Compound	Symmetry	Functional	Bulk modulus B [GPa]
TiTa2Ru4Al	P4/mmm	PET-MAD-S 1.6 (machine-learned potential)	182
Nb<sub>3</sub>MoCo<sub>3</sub>	P6mm, #183	DFT-r2SCAN	234
ordered Cd<sub>0.8</sub>Zn<sub>0.2</sub>S<sub>0.2</sub>Te<sub>0.5</sub>Se<sub>0.3</sub>	C2, #5	PET-MAD-S 1.6 (machine-learned potential)	46
ordered Ba<sub>0.125</sub>Ca<sub>0.875</sub>Pb<sub>2</sub>	Pm, #6	PET-MAD-S 1.6 (machine-learned potential)	34